First-principles data

Calculations on substitutional Zr replacing Hf at the monoclinic HfO2 (-111) twin boundary (charge state 0, single solute atom in a 1.32 nm² boundary cell) with PBEsol (remark: not checked against measurements) yield a Rice-Wang change in the work of separation per solute atom (negative if embrittling) (solute at its most stable site on either fracture surface) of -0.01 eV.
With DD-RSH-CAM, we obtain for Cu on Ga's site in luzonite Ga3AlAs4 (P-43m) (an ordered alloy) (remark: may be too deep; this method missed its lab check on levels) a zero phonon line (electron capture at charge -1) of 0.76 eV, a relaxation energy (electron capture at charge -1) of 0.17 eV, a mean phonon energy (electron capture at charge -1) of 24 meV, a lower bound on the Huang Rhys factor (electron capture at charge -1) of 7.0, a classical barrier to nonradiative capture (electron capture at charge -1) of 0.54 eV and an emission peak if radiative (electron capture at charge -1) of 0.60 eV.
With r²SCAN+rVV10, we obtain for P42/nmc tetragonal ZrO2 containing 6.25% zinc and 6.25% tungsten on the metal sites (fully relaxed, single Zr28Zn2W2O64 SQS) (remark: this method missed its lab check) an energy relative to the polar Pca21 phase of 6.3 meV per formula unit.
Calculations on monolayer SnS2 on a polar monolayer of CuBiP2S6 (√3×√3 on 1×1 cells, rotated by 30°, the polar layer strained to fit, the polar layer's dipole towards SnS2, which lies on its side with the Cu) with optB86b-vdW (remark: not checked against measurements) yield an interlayer spacing between the facing atomic planes of 3.030 Å and an electrostatic potential step (vacuum above minus below) of 0.228 V.
With r²SCAN, we obtain for the 24 Zn atoms in a-InZnO (In:Zn = 2:1) (non-defective cell, melt-quench realization 5) (remark: such values missed their lab check; a learned potential made the glass) a mean size of the quadrupole coupling C_Q of ⁶⁷Zn (over all) of 21.7 MHz, a mean size of the quadrupole coupling C_Q of ⁶⁷Zn (over the 17 bonded to 4 O) of 22.8 MHz and a mean size of the quadrupole coupling C_Q of ⁶⁷Zn (over the 7 bonded to 5 O) of 18.9 MHz.
With r²SCAN + T-matrix and Boltzmann transport, we obtain for As on O's site in alpha-Al2O3 (R-3c) (neutral, 1 unpaired electron, 1e20 defects/cm³, 300 K, relaxation-time approximation) (remark: this method missed its lab check; leaves out scattering by the defect's spin or reorientation) a phonon frequency (below which 50% of the heat is carried) of 4.1 THz and a phonon mean free path (below which 50% of the heat is carried) of 39 nm.
With r²SCAN, we obtain for an extra Ni atom in amorphous SiOₓ with x = 1.75 (mean over cells' lowest sites) (remark: not checked against measurements; the glass is a bond-switching model; charge or spin leaves the guest in some cells; an electronic state is unsure; inside a band) a transition level above valence band (+3/+2) of -0.93 eV.
Calculations on a substitutional As at the Si dangling-bond site (three N neighbours) near the interface between Si3N4 and the polar faces of GaN (N-face (000-1) GaN/a-Si3N4 interface 2, 1.0 Å into the Si3N4) with HISS (remark: one site in one model; not checked against measurements) yield a passivation reaction energy (negative if exothermic) exchanging atoms with grey As and Si (Fermi level at mid-gap of GaN) of 2.57 eV.
Calculations on an O atom (bonded to 3 Ga; 3.00 Å from the defect) at an O vacancy holding one H (charge -1; as H on metal; the missing O was bonded to 1 In and 2 Ga; nearest metals Ga at 1.8 Å, In at 2.1 Å, Ga at 2.1 Å, Ga at 3.4 Å and Ga at 3.6 Å) in amorphous In-Ga oxide (In:Ga = 1:5) with r²SCAN (remark: not checked against measurements; a learned potential made the glass; metals trap two of the electrons, and in HSE06 such forms are almost never as stable as charge +1; without the cell's charged background, about 0.2 eV higher per unit of positive charge; with the core hole its sign may differ) yield an initial-state O 1s binding-energy shift (relative to its element's mean in the defect-free film) of -0.68 eV and an initial-state O 1s binding-energy shift (relative to the same atom without the defect) of -0.23 eV.
With RPBE at r²SCAN's lattice, we obtain for S on C's site next to Si on C's site in 4H-SiC (P63mc) (4H polytype, charge 0, C1 symmetry, local vibrational mode: the 3rd highest of 3, in a phonon gap) (remark: its lab check passed, but had no case like this) a harmonic wavenumber of 642 cm-1.
With LAK on r²SCAN geometries, we obtain for an In atom (bonded to 5 O; to 6 O without the defect; 3.79 Å from the defect) at an O vacancy (charge +2; the missing O was bonded to 2 Ga and 2 Zn; nearest metals Ga at 2.0 Å, Zn at 2.4 Å, Ga at 2.8 Å, Zn at 2.9 Å and Zn at 3.3 Å) in non-crystalline In–Ga–Zn oxide with [In]:[Ga]:[Zn] = 1:4:1 (remark: such values missed their lab check, which had only other elements; a learned potential made the glass; the sign means little, as η is near 1) a quadrupole coupling C_Q of ¹¹⁵In of 174 MHz.
Calculations on the reaction Al(N(CH3)2)3* → Al(N(CH3)2)2* + N(CH3)2* on Al-terminated θ-CuAl2(001) precovered with 15.9 Al per nm² (surface cell area 1.83 nm²) with harmonic transition-state theory on rev-vdW-DF2 (remark: this method missed its lab check on clean surfaces' barriers; the surface itself rearranges; may be too fast, as any rise to the separated fragments isn't counted) yield a log10 of the reaction probability per collision from the gas (300 °C) of 0.0.
With harmonic transition-state theory on RPBE//rev-vdW-DF2, we obtain for the elementary step SiH3CH3* → SiH2CH3* + H* on NiSi2(111) (Si termination) with CH2CHCH2 pre-adsorbed at 5.2 per nm² (surface cell area 1.15 nm²) (remark: the layer has a lower arrangement that the search missed; the surface itself rearranges; the search may have missed a lower arrangement of the layer) a log10 of the reaction probability per collision from the gas (300 °C, if the layer doesn't block it) of -24.3.
Calculations on the second transition state in the aqueous cleavage of the In-O bond of In(OH)2(H2O)-OIn(OH)2(H2O) (a cluster model of In2O3) by H2SO4 (3 further explicit waters, etchant at 1 mol/L, its parts already together, a path on which the metal first binds the new group; at this point: In-O breaks) with B3LYP-D4/C-PCM yield a In-O distance (bond to the leaving group) of 2.761 Å and a magnitude of the imaginary frequency of 102 cm-1.
With RPBE on rescaled r²SCAN geometries, we obtain for interstitial P in Ti2AlC (P63/mmc) (most stable site, P next to 3 Al and 6 Ti, P taken from PH3 with release of H2) (remark: not checked against measurements) a solution energy (without zero-point energy) of -0.09 eV and a solution energy (with zero-point energy from r2SCAN) of -0.26 eV.
With rev-vdW-DF2//r²SCAN+rVV10, we obtain for the reaction O-Ni(C5H5)* + NH3 → O-Ni(NH2)* + CpH (co-reactant's ligand exchange; following O-H* + NiCp2 → O-Ni(C5H5)* + CpH; the grafted Ni is bonded to one O of the surface) on hydroxylated α-cristobalite SiO2(101) with 4.9 single silanols per nm² (1.63 nm² surface cell) (remark: not checked against measurements) an adsorption energy before reaction (negative if bound) of -0.88 eV, a reaction energy (from the separated reactants to the separated products) of 1.43 eV, a reaction energy (from the separated reactants to the separated products, at the best site found) of 1.22 eV, a reaction energy (from the separated reactants to the adsorbed products, before desorption) of 0.56 eV and a desorption energy of the gaseous product of 0.87 eV.
Calculations on interstitial O near the interface of amorphous SiO2 on amorphous InGaZnO4 (4.7 Å into the amorphous InGaZnO4 from interface 1, bonded to 1 Ga + 1 In + 1 O at charge +2, bonded to 2 Ga + 2 In at charge -2) with HISS (remark: one site in one model; includes a wider rearrangement of the stack; the defect moves or rebonds away from this site; not converged with the cell's size; its depth differs with its charge; the same calculation in HSE06 missed its lab check) yield an effective correlation energy U (charge 0) of 2.03 eV.
Calculations on heterolytic Nb–tBu cleavage of gas-phase Nb(tBu)Cl4 by electron impact, yielding NbCl4⁻ and the tert-butyl cation with the electron scattered with B2GP-PLYP-D3(BJ)//ωB97X-D3(BJ) (remark: not checked against measurements) yield a thermochemical threshold energy at 0 K of 5.61 eV.
With PBEsol on HSE06 geometries, we obtain for Pt on Ga's site in zinc-blende GaAs (F-43m) (charge +1, spin 1, about Cs symmetry, nucleus: As with 4 Ga at 2.45 to 2.46 Å, 6.2 Å from the atom with the most spin, mean of 2 alike, the lower in isotropic coupling's size of 2 such) (remark: the ground state is unsure; sensitive to the k-mesh; the isotropic part lacks core polarization; in a test radical the isotropic part was over 25% off the all-electron value) an isotropic ⁷⁵As hyperfine coupling a of 11.8 MHz and an axial ⁷⁵As hyperfine coupling b (A∥ = a + 2b) of 7.34 MHz.
With HSE06, we obtain for vanadium (V, which isn't a vacancy) on La's site in hexagonal La2O3 (P-3m1) (charge 0, spin 1, about C3v symmetry, nucleus: La with 7 O at 2.36 to 2.75 Å, 3.93 Å from the atom with the most spin, mean of 6 alike) (remark: hardly checked against measurements for such a metal; the isotropic part lacks core polarization) a principal ¹³⁹La hyperfine value (smallest in size) of -1.43 MHz, a principal ¹³⁹La hyperfine value (middle in size) of -1.66 MHz and a principal ¹³⁹La hyperfine value (largest in size) of -2.19 MHz.
Calculations on the reaction in which H2O2 in water oxidizes the germanium–silicon bond of the SiGe model cluster GeH2(SiH3)-SiH3 (2 additional H2O treated explicitly, etchant at 1 mol dm⁻³, oxidation in one elementary step as an alternative to the lowest route found) with ωB97M-V/C-PCM//B3LYP-D4 (remark: this method missed its lab check; ωB97M-V's barriers for Ge and SiGe are far above those from measured etch rates) yield a Gibbs energy barrier at 25 °C (largest rise from the reactants or any minimum reached first) of 155.7 kJ/mol.
With r²SCAN, we obtain for cleavage along a (0001) plane doped with Cd at Ru sites in Ru (P63/mmc) (1 Cd per 4 primitive in-plane unit cells (planar density 3.95 × 10¹⁴ cm⁻²), electrically neutral cell, fracture plane between layers initially 2.13 Å apart) (remark: this method missed its lab check; r2SCAN probably overstates the clean faces' magnetism) a change in the relaxed work of separation per Cd atom (its segregation energy from the crystal to the new surface, negative if it embrittles) of -2.34 eV and a relative change in the relaxed work of separation (from the pure crystal's) of -25.8 %.
Calculations on a Zr atom (bonded to 3 N and 5 C) of intact adsorbed ZrCp(NMe2)3 on Ge(100)-p(2×2) (clean, buckled dimers) (surface coverage 0.78 nm⁻²) with r²SCAN ΔSCF on r²SCAN+rVV10 geometries (remark: not checked against measurements; less sure for a transition metal in a compound) yield an initial-state part of the Zr 3d5/2 shift (relative to Zr bonded to 3 N and 5 C in gaseous ZrCp(NMe2)3) of 3.16 eV.
With HSE06, we obtain for an Al–Si defect pair (AlSi–SiHf) in HfSiO4 (I41/amd) (ground-state structure at each charge state q) (remark: the supercell may bias an open shell's anisotropy; not checked against measurements) a change in formation energy at a hydrostatic volume change of -1.5% (charge -2, Fermi level at the valence band top) of 176 meV, a change in formation energy at a hydrostatic volume change of +1.5% (charge -2, Fermi level at the valence band top) of -214 meV, a change in formation energy at -2% biaxial strain in the (001) plane (charge -2, Fermi level at the valence band top) of 4 meV, a change in formation energy at +2% biaxial strain in the (001) plane (charge -2, Fermi level at the valence band top) of -276 meV, a change in formation energy at -1% strain under uniaxial stress along [100] in the most favourable orientation (charge -2, Fermi level at the valence band top) of -18 meV and a change in formation energy at +1% strain under uniaxial stress along [100] in the most favourable orientation (charge -2, Fermi level at the valence band top) of -82 meV.
Calculations on vanadium (V, which isn't a vacancy) on Ga's site in β-Ga2O3 (C2/m) (in its lowest form at each charge) with HSE06 (remark: the supercell may bias an open shell's anisotropy; not checked against measurements) yield a slope of the formation energy with tensile biaxial strain in the (001) plane (charge +1, Fermi level at the valence band top) of 22 meV/% and a slope of the formation energy with tensile strain under uniaxial stress along [100] (charge +1, Fermi level at the valence band top) of 20 meV/%.
With PBEsol on HSE06 geometries, we obtain for Pt at the Si position (PtSi) in zinc-blende SiGe (F-43m) (an ordered alloy, charge +1, spin 1/2, about C3v symmetry, nucleus: Si with 4 Ge at 2.39 to 2.41 Å, 4.02 Å from the atom with the most spin, mean of 3 alike) (remark: sensitive to the k-mesh; the isotropic part lacks core polarization) an isotropic ²⁹Si hyperfine coupling a of -24.0 MHz and an axial ²⁹Si hyperfine coupling b (A∥ = a + 2b) of -4.47 MHz.
Calculations on interstitial H in B-Nb2O5 (C2/c) with HSE06 (remark: a lower state may be missing; the host's gap is unsure; not checked against measurements) yield a transition level below conduction band (+1/0) of 0.44 eV.
Calculations on an ordered monolayer of the thiol C11H25NS (R-SH → RS* + ½ H2, R = 11-aminoundecyl) on bare NiAl(110) (4.33 molecules per nm², 1 per cell) with rev-vdW-DF2 (remark: this kind of calculation missed its lab check) yield a monolayer thickness (from the uncoated surface's top atom to the molecules', not counting H) of 13.7 Å.
With PBEsol with a finer k-mesh on r²SCAN+rVV10 geometries, we obtain for (001)-oriented polar orthorhombic ZrO2 (space group Pca2_1) between short-circuited (0001)-oriented ruthenium electrodes (8-cation-layer monodomain film, sharp interfaces, hcp Ru electrodes strained to the film lattice, P referenced to cubic fluorite) (remark: the same calculation in r2SCAN+rVV10 missed its lab check; the electrode is strained by up to 5.5%; includes any change in the interface's bonding) a change in the electron barrier on polarization switching (pointing away from the electrode minus toward it) of -0.45 eV.
With LAK on r²SCAN geometries, we obtain for an O atom (bonded to 2 In and 2 Zn; 2.85 Å from the defect) at an O vacancy (charge 0; the missing O was bonded to 3 In and 2 Zn; nearest metals Zn at 1.6 Å, In at 1.9 Å, In at 2.4 Å, Zn at 2.4 Å and In at 2.7 Å) in amorphous In-Zn oxide (In:Zn = 1:2) (remark: such values missed their lab check; a learned potential made the glass; includes a lasting rearrangement of the glass) a quadrupole coupling C_Q of ¹⁷O of 3.70 MHz.
With HSE06 (partly with r²SCAN force constants) + T-matrix and Boltzmann transport, we obtain for Fe on In's site in ZnInGaO4 (R3m) (ordered model, charge +2, 3 unpaired electrons, no free-carrier scattering, 1e20 defects/cm³) (remark: the same calculation in r2SCAN missed its lab check on dopants that give free carriers; the defect's scattering is probably a little low; leaves out scattering by the defect's spin or reorientation; the change in the bonds probably reaches beyond the atoms calculated; the real, disordered material conducts heat much less well) a mean phonon-defect scattering rate (1 THz) of 0.60 ns⁻¹, a mean phonon-defect scattering rate (1.5 THz) of 3.1 ns⁻¹ and a mean phonon-defect scattering rate (2 THz) of 9.9 ns⁻¹.
Calculations on the reaction of F⁻ and NH4⁺ with GeH(GeH3)(OH)-GeH3 in water breaking the Ge-Ge bond (cluster model of Ge) (3 additional explicit water molecules, 1 M preassociated etchant, direct pathway without adduct formation) with r²SCAN-D4/SMD//B3LYP-D4 (remark: this method missed its lab check; no saddle was found, so a constrained structure stands in for it) yield a Gibbs energy of the second transition state relative to the separated reactants (Ge-O forms, 25 °C) of 117.1 kJ/mol.